First-principles data

crystal & functional & remark & 0 K thermochemical threshold energy [eV] \\
\hline
gas-phase electron–RuO2F collision process yielding the RuOF⁺ fragment ion, a neutral O atom and 2 free electrons & CCSD(T)//ωB97X-D3(BJ) & not checked against measurements; some of this molecule's thresholds have a large triples correction & 13.95 \\